Calculated properties

According to r2SCAN ΔSCF on r2SCAN+rVV10 geometries, a C atom (in C5H10O2; bonded to 4 C) of reacted tBuCOOH (turned into C6H13O2 (with CH3 from the slab, on Si)) on (101) face of alpha-cristobalite SiO2 with 2.4 O-bound trimethylsilyl groups and 2.4 OH groups per square nanometre (coverage 0.61 per nm²) (remark: not checked against measurements; one of several forms of this termination; other products may be lower) has a core-level C 1s binding-energy shift (relative to C bonded to 4 C in gaseous tBuCOOH) of -1.10 eV, an initial-state part of the C 1s shift (relative to C bonded to 4 C in gaseous tBuCOOH) of -0.26 eV and a final-state (screening) part of the C 1s shift (relative to C bonded to 4 C in gaseous tBuCOOH) of -0.84 eV.
According to r2SCAN ΔSCF on r2SCAN+rVV10 geometries, a C atom (bonded to 3 H and S) of intact adsorbed MeSO3H on (2×2)-O/Ru(0001) (0.25 ML, hcp hollow) (coverage 0.99 per nm²) (remark: not checked against measurements; at best metastable, as a reacted form is lower) has a core-level C 1s binding-energy shift (relative to C bonded to 3 H and S in gaseous MeSO3H, after adding the adsorbate-free surface's work function) of -1.53 eV, an initial-state part of the C 1s shift (relative to C bonded to 3 H and S in gaseous MeSO3H, after adding the adsorbate-free surface's work function) of 0.36 eV and a final-state (screening) part of the C 1s shift (relative to C bonded to 3 H and S in gaseous MeSO3H, after adding the adsorbate-free surface's work function) of -1.89 eV.